Q: What does DFT (PBEsol) give for MoW2Ta2N5 [P3m1] (+2.4% biaxial strain in the (0001) plane) (remark: doubtful)?
A: The strain energy per atom is 24.79 meV/atom.

Task: estimate the PET-MAD-S 1.6 (machine-learned potential) result for defect chalcopyrite mercury gallium selenide (-3% biaxial strain in the (110) plane).
Answer: strain energy per atom 11.61 meV/atom and average of the two in-plane principal stresses (tension taken as positive) -2.440 GPa

Task: estimate the DFT (PBEsol) result for Al3GaO6 [R3] (+1% uniaxial strain along [0001]).
Answer: strain energy per atom 0.956 meV/atom and uniaxial tensile stress (negative in compression) 3.725 GPa

Q: What does DFT-LDA give for CdZnSSe [P3m1] (+3.6% uniaxial strain along [0001])?
A: The strain energy per atom is 8.905 meV/atom and the uniaxial tensile stress (negative in compression) is 3.576 GPa.

Q: What does SevenNet-l3i5 (machine-learned potential) give for SnGe3Si8 [P3m1] (+2% uniaxial strain along [0001], other dimensions held)?
A: The strain energy per atom is 3.636 meV/atom and the uniaxial tensile stress (negative in compression) is 2.558 GPa.

Q: What does GFN1-xTB (tight binding) give for Al4PAs3 [Cm] (-2.25% biaxial strain in the (001) plane)?
A: The strain energy per atom is 7.780 meV/atom and the average of the two in-plane principal stresses (tension taken as positive) is -2.646 GPa.

Task: estimate the MEAM (force field) result for Cu2Co3 [P3m1] (+1% biaxial strain in the (0001) plane).
Answer: strain energy per atom 2.176 meV/atom and average of the two in-plane principal stresses (tension taken as positive) 2.981 GPa

Task: estimate the EAM (force field) result for W4Mo3 [Fmmm] (+1% biaxial strain in the (001) plane, other dimensions held).
Answer: strain energy per atom 6.566 meV/atom and average of the two in-plane principal stresses (tension taken as positive) 6.469 GPa

Task: estimate the LAK result for wurtzite aluminum nitride (-1.5% biaxial strain in the (0001) plane).
Answer: strain energy per atom 7.769 meV/atom and average of the two in-plane principal stresses (tension taken as positive) -7.983 GPa

Task: estimate the PET-MAD-S 1.6 (machine-learned potential) result for Ga4Br7 [R-3m] (+1.5% biaxial strain in the (0001) plane, other dimensions held).
Answer: strain energy per atom 1.539 meV/atom and average of the two in-plane principal stresses (tension taken as positive) 0.473 GPa

Q: What does MACE-MPA-0+D3(BJ) (machine-learned potential) give for lead bromide [P4_2/mnm] (+0.5% biaxial strain in the (001) plane)?
A: The strain energy per atom is 0.149 meV/atom and the average of the two in-plane principal stresses (tension taken as positive) is 0.125 GPa.

Q: What does DFT (PBE) give for zinc-blende CdSe [F-43m] (+3% uniaxial strain along [001])?
A: The strain energy per atom is 2.022 meV/atom and the uniaxial tensile stress (negative in compression) is 0.805 GPa.

Task: estimate the GFN1-xTB (tight binding) result for Ti6CN5 [P2/m] (+2.4% biaxial strain in the (001) plane, other dimensions held).
Answer: strain energy per atom 19.21 meV/atom and average of the two in-plane principal stresses (tension taken as positive) 11.70 GPa

Task: estimate the MACE-MPA-0 (machine-learned potential) result for Sn2Cu3Ni3 [Amm2] (+2.4% biaxial strain in the (001) plane).
Answer: strain energy per atom 8.753 meV/atom and average of the two in-plane principal stresses (tension taken as positive) 4.114 GPa

Q: What does SevenNet-l3i5 (machine-learned potential) give for MnFePtNi [Pmmm] (+2.4% biaxial strain in the (010) plane)?
A: The strain energy per atom is 8.533 meV/atom and the average of the two in-plane principal stresses (tension taken as positive) is 4.276 GPa.

Task: estimate the CHGNet 0.3.0+D3(BJ) (machine-learned potential) result for HgCd7S8 [Cm] (-2% biaxial strain in the (010) plane).
Answer: strain energy per atom 3.119 meV/atom and average of the two in-plane principal stresses (tension taken as positive) -0.882 GPa

Q: What does PET-MAD-S 1.6 (machine-learned potential) give for LaIr3 [R-3m] (+1.6% biaxial strain in the (0001) plane)?
A: The strain energy per atom is 7.153 meV/atom and the average of the two in-plane principal stresses (tension taken as positive) is 3.767 GPa.

Task: estimate the GFN1-xTB (tight binding) result for Ti3NbO8 [C2/m] (+1.2% biaxial strain in the (100) plane).
Answer: strain energy per atom 2.084 meV/atom and average of the two in-plane principal stresses (tension taken as positive) 2.739 GPa

Q: What does DFT (PBEsol) give for TiSnBa2O6 [Amm2] (+0.5% biaxial strain in the (001) plane)?
A: The strain energy per atom is 0.594 meV/atom and the average of the two in-plane principal stresses (tension taken as positive) is 1.564 GPa.

Task: estimate the DFT (PBEsol) result for AgCd2AlS4 [Pmn21] (+3% biaxial strain in the (001) plane).
Answer: strain energy per atom 12.14 meV/atom and average of the two in-plane principal stresses (tension taken as positive) 2.923 GPa

Q: What does rev-vdW-DF2 give for Bi2SbGaTe6 [Cm] (+1.5% biaxial strain in the (100) plane, other dimensions held)?
A: The strain energy per atom is 3.390 meV/atom and the average of the two in-plane principal stresses (tension taken as positive) is 1.129 GPa.

Q: What does PET-MAD-S 1.6+D3(BJ) (machine-learned potential) give for Mo4SSe7 [Pm] (-1.5% biaxial strain in the (001) plane)?
A: The strain energy per atom is 5.647 meV/atom and the average of the two in-plane principal stresses (tension taken as positive) is -3.071 GPa.

Q: What does PET-OMat-S (machine-learned potential) give for LiBaB3S6 [Cc] (+1% biaxial strain in the (001) plane)?
A: The strain energy per atom is 0.669 meV/atom and the average of the two in-plane principal stresses (tension taken as positive) is 0.452 GPa.

Task: estimate the PBEsol+D3(BJ) result for zinc-blende gallium phosphide [F-43m] (-3% biaxial strain in the (001) plane, other dimensions held).
Answer: strain energy per atom 25.71 meV/atom and average of the two in-plane principal stresses (tension taken as positive) -7.177 GPa